PBE+D3 predicts that rhombohedral SbOF (No. 146) has a volumetric mass density of 4.39 g/cm³.